Simulation summary

Task: estimate the BLYP result for Y4In5Se3 in No. 12 (remark: doubtful: it includes the strain energy of another functional's geometry).
Answer: energy of mixing from In3Se and Y3Se in the R-3m structure -366.0 meV/atom